Computed values

unpassivated silicon (100) in the p(2×2) tilted-dimer structure, surface Si atom (bonded to H and 3 Si; 0.3 Å below the adsorbate-free surface's top heavy atom) beside reacted H2S (split into SH (on Si) and H (on Si)), coverage 0.85 × 10¹⁴ cm⁻²
functional: HSE06 ΔSCF on r²SCAN+rVV10 geometries
remark: its lab check passed, but had no case like this; other products may be lower
core-level Si 2p3/2 binding energy (from the vacuum level of the adsorbate-free surface, calibrated to one measured line): 104.69 eV
core-level Si 2p3/2 binding-energy shift (relative to the substrate's own line): 0.39 eV

dehydrated amorphous SiO$_2$ surface exposing strained silicon atoms and bearing 1.4 free OH groups per square nanometer, surface Si atom (bonded to 3 O, and to I of the adsorbate; 1.6 Å below the adsorbate-free surface's top heavy atom) beside reacted HfI4 (inserted into a surface Si-O bond), coverage 0.69 × 10¹⁴ cm⁻²
functional: HSE06 ΔSCF on r²SCAN+rVV10 geometries
remark: its lab check passed, but had no case like this; one small patch, and a learned potential made the glass; the surface is metastable, as it has a lower form; other products may be lower
core-level Si 2p3/2 binding energy (from the vacuum level of the adsorbate-free surface, calibrated to one measured line): 109.26 eV
core-level Si 2p3/2 binding-energy shift (relative to the substrate's own line): 0.41 eV